DFT results

Task: estimate the scalar-relativistic r2SCAN result for an isolated pair of neutral P and Cs atoms (lowest electronic state found, spin-unrestricted).
Answer: spin-squared expectation value ⟨S²⟩ at 1.2 Å 0.00, spin-squared expectation value ⟨S²⟩ at 1.3 Å 0.00, spin-squared expectation value ⟨S²⟩ at 1.4 Å 0.00, spin-squared expectation value ⟨S²⟩ at 1.5 Å 0.00, spin-squared expectation value ⟨S²⟩ at 1.6 Å 0.00 and spin-squared expectation value ⟨S²⟩ at 1.8 Å 0.00